Simulation summary

| Formula | Space group | Case | Method | Remark | E_surf [J/m^2] |
|---|---|---|---|---|---|
| (010)-oriented Cd₃S₂Se surface | Cc | 7.3 Å thick film | PBEsol | - | 0.3 |
| Na4LiI5 | Immm | (010) surface, 12.7 Å film | HSE06 | - | 0.1 |
| Zr2Ni3Sn2 | R3m | (11-20) surface, 4.3 Å film | HSE06 | doubtful: it includes the strain energy of another functional's geometry | 1.8 |
| (001)-oriented Pd₅Se₂ surface | C2/c | 10.9 Å thick film | MACE-MPA-0 (machine-learned potential) | - | 0.6 |
| (001)-oriented VEuO₄ surface | I4₁/a | 8.5 Å thick film | PET-OMat-S (machine-learned potential) | - | 0.5 |
| (101̄1)-oriented Sn₆Co₆Ti surface | P6/mmm | 4.0 Å thick film | PBEsol | - | 1.3 |
| (001)-oriented NaPoSe₂ surface | I4₁/amd | 11.9 Å thick film | PET-MAD-S 1.6 (machine-learned potential) | - | 0.3 |
| (001)-oriented Al₄FeY surface | Pmma | 20.0 Å thick film | r2SCAN+rVV10 | doubtful: it includes the strain energy of another functional's geometry | 1.6 |